zirconium triselenide (space group P2_1/m), point defect F_Se, Wyckoff 2e, x = 0.74, y = 0.25, z = 0.45 by r²SCAN+rVV10 with HSE06 band edges (remark: further charges may be stable) -> (1+/0) donor level above the valence band 1.00 eV, (1+/0) donor level below the conduction band 0.04 eV
Ga2Si2O7 (space group P2_1/c), point defect H_i by r²SCAN with HSE06 band edges -> (1+/1−) transition level above the valence band 4.72 eV, (1+/1−) transition level below the conduction band 1.11 eV
α-mercury sulfide, point defect In_Hg by DD-RSH-CAM (remark: further charges may be stable) -> (1+/1−) transition level above the valence band 2.23 eV, (1+/1−) transition level below the conduction band 0.12 eV
Cd2GeP4 (space group Pnma), point defect O_P, on the 4c site with fractional coordinates (0.1, 0.25, 0.96) by r²SCAN with HSE06 band edges -> (1+/0) donor level above the valence band 0.69 eV, (1+/0) donor level below the conduction band 0.57 eV, (0/1−) acceptor level above the valence band 0.80 eV, (0/1−) acceptor level below the conduction band 0.47 eV
columbite-type MgV2O6 (space group Pbcn), O vacancy, site 8d at 0.08 0.12 0.6 by DD-RSH-CAM (remark: further charges may be stable) -> (2+/1+) double donor level above the valence band 2.05 eV, (2+/1+) double donor level below the conduction band 2.44 eV
Mg4P6N12S (space group I-43m), point defect Li_Mg by DD-RSH-CAM -> (0/1−) acceptor level above the valence band 1.88 eV, (0/1−) acceptor level below the conduction band 5.68 eV
RbBSe3 (space group P21/c), Br on Se's site, site 4e at 0.04 0.69 0.86 by DD-RSH-CAM (remark: further charges may be stable) -> (1+/1−) transition level above the valence band 1.71 eV, (1+/1−) transition level below the conduction band 1.57 eV
Y2ZnO4 (space group C2/m), Zn vacancy by DFT-HSE06 -> (2+/1+) double donor level above the valence band 0.72 eV, (2+/1+) double donor level below the conduction band 3.91 eV